First-principles data

Q: What does LDA give for a neutral antimony vacancy (site 1 of 2) in Sb3Se4 (space group R-3m, no. 166) (simulation box of 49 atoms)?
A: The DOS near EF (about ±0.4 eV) is 0.307 states/eV per atom.

Task: estimate the r2SCAN+SOC result for SrPdSi3 (space group I4mm, no. 107).
Answer: DOS near EF (about ±0.4 eV) 0.312 states/eV per atom

Q: What does PBEsol give for a neutral zirconium vacancy (site 1 of 2) in Zr2Ta2WC5 (space group Cm, no. 8) (simulation box of 30 atoms)?
A: The DOS near EF (about ±0.4 eV) is 0.260 states/eV per atom.

Task: estimate the r2SCAN result for Ce substituting for La in La2BiO2 (space group I4/mmm) (25% Ce) (remark: doubtful: the average over energy may be far from the value at the Fermi level itself, and can even change the other way).
Answer: DOS near EF (about ±0.4 eV) 1.037 states/eV per atom

Task: estimate the r2SCAN+SOC result for substitutional indium on the germanium site in LaAuGe (space group P-6m2, no. 187) (substitution level 1/12).
Answer: DOS near EF (about ±0.4 eV) 0.558 states/eV per atom

Q: What does optB88-vdW give for SrAl2Ge2 (space group Fmmm, no. 69) (remark: doubtful: it relaxed to a cell whose proportions differ from the given one's by over 8%)?
A: The DOS near EF (about ±0.4 eV) is 0.238 states/eV per atom.

Q: What does HSE06 give for CV2 (space group P-3m1, no. 164)?
A: The DOS near EF (about ±0.4 eV) is 0.327 states/eV per atom.

Task: estimate the PBEsol result for substitutional aluminum on the zinc site in PdAgZnIn (space group F-43m, no. 216) (substitution level 1/8).
Answer: DOS near EF (about ±0.4 eV) 0.294 states/eV per atom

Task: estimate the HSE06 result for neutral antisite cobalt on the rhodium sublattice in TaMoRh3Co3 (space group P-6m2, no. 187) (simulation box of 24 atoms).
Answer: DOS near EF (about ±0.4 eV) 0.353 states/eV per atom, spin polarization near the Fermi level -10.24 % and highest spin magnetic moment among all atomic sites 1.974 Bohr magnetons

Task: estimate the r2SCAN result for WCrMn4 (space group F-43m, no. 216).
Answer: DOS near EF (about ±0.4 eV) 1.281 states/eV per atom

Q: What does PBEsol give for Mn3Cu4Ge2 (space group P-62m, no. 189)?
A: The DOS near EF (about ±0.4 eV) is 0.591 states/eV per atom, the spin polarization near the Fermi level is -29.73 % and the highest spin magnetic moment among all atomic sites is 2.984 Bohr magnetons.

Q: What does r2SCAN give for Mn substituting for Sc (12-fold site) in Sc6MoAs2 (space group P-62m) (1 in 18)?
A: The DOS near EF (about ±0.4 eV) is 0.631 states/eV per atom, the spin polarization near the Fermi level is -0.56 %, the total magnetization of the cell is 4.317 Bohr magnetons and the highest spin magnetic moment among all atomic sites is 4.008 Bohr magnetons.

Q: What does HSE03 give for YNi3AlB (space group P6/mmm, no. 191)?
A: The DOS near EF (about ±0.4 eV) is 0.472 states/eV per atom.

Q: What does PBEsol give for substitutional gallium on the cobalt site in inverse Heusler Fe2CoGe (substitution level 1/8)?
A: The DOS near EF (about ±0.4 eV) is 0.642 states/eV per atom, the spin polarization near the Fermi level is -9.39 %, the total magnetization of the cell is 40.12 Bohr magnetons and the highest spin magnetic moment among all atomic sites is 2.666 Bohr magnetons.

Task: estimate the r2SCAN+rVV10 result for substitutional manganese on the zirconium site in Zr4Co7Ge6 (space group Im-3m, no. 229) (25% Mn doping) (remark: doubtful: the cells may be in different spin or electronic states, so their differences needn't come from the stated change).
Answer: DOS near EF (about ±0.4 eV) 0.519 states/eV per atom and total magnetization of the cell 9.174 Bohr magnetons

Task: estimate the optB88-vdW result for Hf substituting for Zr in Zr4FeCo (space group I422) (1 in 16).
Answer: DOS near EF (about ±0.4 eV) 1.054 states/eV per atom

Q: What does PBEsol give for Co substituting for Au in Nb3Au2 (space group I4/mmm) (10% Co)?
A: The DOS near EF (about ±0.4 eV) is 0.730 states/eV per atom.

Q: What does HSE06 give for In substituting for Sc (8-fold site) in Sc5Sb3S (space group P63/mcm) (10% In)?
A: The DOS near EF (about ±0.4 eV) is 0.530 states/eV per atom.

Task: estimate the r2SCAN+rVV10 result for neutral antisite palladium on the cobalt sublattice (next to 2 Co, 4 Fe and 6 Pd) in Fe3Co2Pd4Ni3 (space group Pmm2, no. 25) (simulation box of 48 atoms).
Answer: DOS near EF (about ±0.4 eV) 0.566 states/eV per atom, spin polarization near the Fermi level -52.01 %, total magnetization of the cell 65.8 Bohr magnetons and highest spin magnetic moment among all atomic sites 3.389 Bohr magnetons

Task: estimate the AM05 result for substitutional lead on the zirconium site (next to 6 N) in HfZr3CN3 (space group P4mm, no. 99) (substitution level 1/12).
Answer: DOS near EF (about ±0.4 eV) 0.277 states/eV per atom

Q: What does HSE06 give for a neutral C interstitial in Au6Cu (space group P4/mmm) (28-atom cell)?
A: The DOS near EF (about ±0.4 eV) is 0.234 states/eV per atom.

Task: estimate the r2SCAN-L result for a neutral scandium vacancy in Mg7Sc (space group Fm-3m, no. 225) (simulation box of 64 atoms).
Answer: DOS near EF (about ±0.4 eV) 0.692 states/eV per atom

Q: What does HISS give for a neutral titanium vacancy (10-fold site) in Ti3Ir2Si3 (space group Cmcm, no. 63) (simulation box of 48 atoms)?
A: The DOS near EF (about ±0.4 eV) is 0.411 states/eV per atom.

Q: What does r2SCAN give for a neutral titanium vacancy (14-fold site) in Ti5Ge2Si (space group Fmmm, no. 69) (simulation box of 32 atoms)?
A: The DOS near EF (about ±0.4 eV) is 0.966 states/eV per atom.